{"formula": "Ag₄AuIn", "sg": "Cmmm, orthorhombic", "case": "Mössbauer hyperfine parameters of 197Au", "xc": "r2SCAN meta-GGA", "Au quadrupole splitting [mm/s]": -0.84, "electric field gradient (EFG) Vzz at gold nuclei [×10²¹ V/m²]": -7.91, "EFG asymmetry (Au)": 0.06}
{"formula": "Sc₂AuZn₁₆", "sg": "R3m, rhombohedral", "xc": "r2SCAN meta-GGA", "electric field gradient (EFG) Vzz at gold nuclei [×10²¹ V/m²]": -4.84, "EFG asymmetry (Au)": 0.00, "Au quadrupolar coupling constant CQ (absolute value) [MHz]": 64.1, "position of the highest-frequency peak in the gold NQR spectrum [MHz]": 32.0}
{"formula": "Pt(111) on TiO2(100) (rutile structure)", "xc": "r²SCAN+rVV10", "remark": "this method failed a lab check: a work of adhesion's change between two substrates", "ideal work of separation (W_sep) [J/m²]": 0.72, "effective work of adhesion min(W_sep, 2γ_metal) [J/m²]": 0.72}
{"formula": "LiCrW2O8", "sg": "C2/c", "xc": "r²SCAN+SOC", "mL(Cr) with the spin axis along [−0.19 0 1] [Bohr magnetons]": -0.039}
{"formula": "PbF₂(110)/CaHI(001) heterostructure", "xc": "r²SCAN+rVV10 with HSE06 band edges", "remark": "this method missed its lab check", "conduction band offset (PbF₂ relative to CaHI) [eV]": 0.76}
{"formula": "lithium niobite", "sg": "P6₃/mmc, hexagonal", "case": "S substitutional on O (S(O)), at the chemical potential limit most favorable to the defect", "xc": "r²SCAN with HSE06 band edges", "formation energy at the VBM for charge state 0 [eV]": 1.69}
{"formula": "Co₃AuAl₄", "sg": "P4/mmm, tetragonal", "case": "Mössbauer hyperfine parameters of 197Au", "xc": "r2SCAN meta-GGA", "Au quadrupole splitting [mm/s]": 0.60, "electric field gradient (EFG) Vzz at gold nuclei [×10²¹ V/m²]": 5.63, "EFG asymmetry (Au)": 0.00}
{"formula": "C₁₈H₁₆N₁₄O₂Zn", "sg": "P-1, triclinic", "xc": "r²SCAN+rVV10 and r²SCAN", "electron polaron effective mass [m_e]": 7.8}
{"formula": "Na₂BiF₆", "sg": "P4₂/mnm, tetragonal", "xc": "r2SCAN meta-GGA", "E_hull [meV/atom]": 60, "crystal binding energy relative to isolated atoms [eV atom⁻¹]": 3.66, "crystal density [g/cc]": 4.40, "formation energy per atom including spin-orbit coupling [eV atom⁻¹]": -2.519}
{"formula": "MnIr₂Al₈", "sg": "Immm, orthorhombic", "case": "Mössbauer hyperfine parameters of 193Ir", "xc": "r2SCAN meta-GGA", "Ir quadrupole splitting [mm/s]": -2.16, "electric field gradient (EFG) Vzz at iridium nuclei [×10²¹ V/m²]": -13.2, "EFG asymmetry (Ir)": 0.64}
{"formula": "BaSrGe", "sg": "Pnma", "xc": "r²SCAN+SOC", "remark": "The undoped crystal's own electrons and holes change the coefficient by 10 μV/K or more up to 10¹⁸ per cm³ at 300 K, up to 10¹⁹ at 600 K and up to 10²⁰ at 900 K, and the second set's often at heavier doping and lower temperature too. Those values, of which some even have their sign reversed, hang on the gap, and on giving electrons and holes the same relaxation time. r2SCAN usually makes a gap too narrow. HSE06 gives these bands a gap of 0.36 eV", "thermoelectric power of the undoped crystal parallel to the a axis at 900 K [uV/K]": -49, "intrinsic Seebeck coefficient along the b axis at 600 K [uV/K]": -6}
{"formula": "CuCrHfS₄", "sg": "Imma, orthorhombic", "xc": "r²SCAN+SOC", "μ_orb of Cr (spins ∥ a) [Bohr magnetons]": -0.017, "Cr orbital magnetic moment (spin quantization axis along b) [Bohr magnetons]": -0.018}
{"formula": "NaMn(SO₄)₂", "sg": "C2/m, monoclinic", "xc": "r²SCAN+SOC", "mL(Mn) with the spin axis along [−0.24 0.20 1] [Bohr magnetons]": -0.020, "mL(Mn) with the spin axis along [0.01 1 −0.11] [Bohr magnetons]": -0.019}
{"formula": "amorphous Cu66Ir20Al8Zr6", "xc": "r2SCAN meta-GGA", "remark": "a learned potential made the glass; the density missed its lab check", "mean coordination by solid-angle shells": 12.107, "mean bond length by solid-angle shells [Å]": 2.63}
{"formula": "MgZn7O8", "sg": "P3m1", "xc": "GW (G0W0 from r²SCAN)", "theoretical band gap with SOC [eV]": 3.49}
{"formula": "body-centered cubic wolfram", "case": "isolated S solute atom", "xc": "r2SCAN meta-GGA", "remark": "it replaces W", "volume change [Å³ per solute atom]": -1.3, "strongest solute–vacancy binding energy among neighboring sites [eV]": 1.22}